DFT results

formula & space group & case & functional & remark & work function [eV] \\
\hline
YPdBC & P4/nmm, no. 129 & (1 0 0) surface plane, film thickness 9.3 Å & r2SCAN+D3(BJ) & - & 3.61 \\
Cr$_{3}$N & P6$_{3}$22, no. 182 & (11$\bar{2}$0) surface plane, film thickness 9.2 Å & GGA-PBEsol & - & 3.75 \\
Ir2Ni & Pnma & (001) surface, 11.8 Å film & r²SCAN & - & 5.10 \\
ZrAgAl & P-6m2 & (11-20) surface, 9.0 Å film & GGA-PBEsol & - & 4.34 \\
AgZn$_{4}$ & C2/m, no. 12 & (1 0 0) surface plane, film thickness 11.8 Å & r²SCAN & - & 4.26 \\
LaPdSb$_{2}$ & - & slab model of the (100) surface, roughly 9 Å in thickness, outermost Sb sites occupied by As & GGA-PBEsol & - & 3.70 \\
NbIr & Pmma, no. 51 & (0 0 1) surface plane, film thickness 9.6 Å & r²SCAN & doubtful & 4.01 \\
ordered Mg$_{0.6}$Zn$_{0.4}$ & Immm, no. 71 & (1 0 0) surface plane, film thickness 6.6 Å & HSE03 & - & 3.90 \\
MgB & R$\bar{3}$m, no. 166 & (11$\bar{2}$0) surface plane, film thickness 9.4 Å & vdW-DF3-opt1 & - & 4.10 \\
Ru$_{2}$RhCoAl$_{4}$ & R3m, no. 160 & (11$\bar{2}$0) surface plane, film thickness 6.2 Å & GGA-PBEsol & - & 4.79 \\
Ti2FeAl3 & P63/mmc & (10-10) surface, 8.7 Å film & r²SCAN & doubtful & 3.99 \\
Mn$_{2}$Fe & C2/c, no. 15 & (0 0 1) surface plane, film thickness 3.9 Å & r2SCAN+rVV10 & - & 5.17 \\
CaPtCuGa$_{2}$ & P4/nmm, no. 129 & (1 0 0) surface plane, film thickness 6.4 Å & SG4 & - & 3.81 \\
Co2Ag2Cu & - & (001) film, about 11 Å thick (on the ordered crystal's own axes), with Ru for the outermost Ag & HSE & doubtful & 4.74 \\
Au$_{3}$Sn$_{2}$Sb$_{2}$ & C2/m, no. 12 & (1 1 0) surface plane, film thickness 12.1 Å & vdW-DF3-opt1 & - & 4.66 \\
V3Cr5 & P4/mmm & (110) surface, 6.1 Å film & r2SCAN+rVV10 & - & 4.98 \\
Mn$_{2}$Fe$_{5}$Co & R3m, no. 160 & (11$\bar{2}$0) surface plane, film thickness 3.6 Å & GGA-PBEsol & doubtful & 4.16 \\
SrVCoP$_{2}$ & I$\bar{4}$m2, no. 119 & (1 0 0) surface plane, film thickness 5.7 Å & GGA-PBEsol & - & 3.58 \\
CaMgAuIn & C2/m, no. 12 & (1 1 0) surface plane, film thickness 8.2 Å & r²SCAN & - & 3.82 \\
Ti3Ga2N & P4132 & (001) surface, 5.1 Å film & HSE & - & 3.66 \\
Mg2Y3Sc & - & (101) film, about 14 Å thick ({301} on the underlying tetragonal axes) & GGA-PBEsol & - & 3.27 \\
Sr$_{5}$Si$_{4}$ & - & slab model of the (010) surface, roughly 7 Å in thickness, outermost Sr sites occupied by Ca & r²SCAN & - & 3.35 \\
Sr2MnTeO6 & I4/m & (100) surface, 8.4 Å film & GGA-PBEsol & not the ground state & 4.69 \\
TiNb2C & P63/mmc & (10-10) surface, 8.0 Å film & r²SCAN & - & 3.39 \\
Co$_{3}$PtNi$_{2}$ & P3m1, no. 156 & (11$\bar{2}$0) surface plane, film thickness 5.1 Å & HSEsol & doubtful: the run may have ended in a false, metastable or unconverged electronic or spin state & 4.44 \\
Cu$_{2}$AlTeSe$_{2}$ & Cmc2$_{1}$, no. 36 & (1 0 0) surface plane, film thickness 11.8 Å & r²SCAN & - & 5.57 \\
Hf$_{4}$AuZnN$_{2}$ & P$\bar{6}$m2, no. 187 & (11$\bar{2}$0) surface plane, film thickness 4.8 Å & GGA-PBEsol & - & 3.66 \\
Mg$_{2}$PtAg$_{3}$O$_{6}$ & - & slab model of the (010) surface, thickness ≈ 14 Å, indexed as {11-20} in the underlying hexagonal cell, Sr substituted for the outermost Mg & HSE & - & 3.54 \\
LaRu$_{2}$Sb$_{2}$ & I4/mmm, no. 139 & (1 0 1) surface plane, film thickness 8.2 Å & N12 & - & 4.15 \\
TiNb$_{3}$C$_{2}$As$_{2}$ & P3m1, no. 156 & (11$\bar{2}$0) surface plane, film thickness 6.5 Å & r²SCAN & - & 4.19 \\
ordered Sb$_{2}$Se$_{1.5}$Te$_{1.5}$ & Immm, no. 71 & (0 1 0) surface plane, film thickness 12.1 Å & GGA-PBEsol & - & 4.26 \\
BaVNiP$_{2}$ & I$\bar{4}$m2, no. 119 & (1 0 0) surface plane, film thickness 7.7 Å & GGA-PBEsol & - & 3.75 \\